Calculated properties

We ran r2SCAN on the Cu 2p core level of brannerite-type CuV$_2$O$_6$ [C2/m] (reference: copper, in space group 225) (remark: Divalent Cu's line probably comes out about 2 eV too low, so even the shift's sign may be wrong) and found that its binding energy relative to the valence band maximum is 930.58 eV, its core-level shift (CLS) is -2.12 eV and its final-state contribution to the core-level shift is -1.43 eV.
When the Gd 3d5/2 core level of Gd$_2$Mo$_2$O$_7$ [I4$_1$/a] is calculated with r²SCAN+U, the binding energy relative to the valence band maximum is 1186.06 eV.
We ran r2SCAN on the Cu 2p core level of beta-Cu$_2$V$_2$O$_7$ (reference: copper, in space group 225) (remark: Divalent Cu's line probably comes out about 2 eV too low, so even the shift's sign may be wrong) and found that its binding energy relative to the valence band maximum is 930.76 eV, its core-level shift (CLS) is -1.94 eV and its final-state contribution to the core-level shift is -1.18 eV.
We ran HSE06 on the Gd 3d5/2 core level of GdZrF7 [P21] and found that its binding energy relative to the valence band maximum is 1178.74 eV.
When the Cu 2p core level of scottyite (BaCu$_2$Si$_2$O$_7$) (reference: copper, in space group 225) is calculated with r2SCAN (remark: Divalent Cu's line probably comes out about 2 eV too low, so even the shift's sign may be wrong), the binding energy relative to the valence band maximum is 931.15 eV, the core-level shift (CLS) is -1.55 eV and the final-state contribution to the core-level shift is -0.90 eV.